DFT results

r2SCAN meta-GGA run on cadmium oxide CdO, film with its surfaces parallel to the (001) planes, ~12 Å thick, outermost Cd replaced by Zn finished: E_vac − E_CBM = 5.71 eV
HSE06@PBE run on GeSe, 2D sheet finished: E_vac − E_CBM = 3.19 eV